First-principles data

When InB4N5 in Imm2 is calculated with HISS+SOC, the calculated minimum direct band gap is 4.251 eV.

We ran PBEsol0 on MgPb4SSe4 in R3m and found that its calculated minimum direct band gap is 2.194 eV.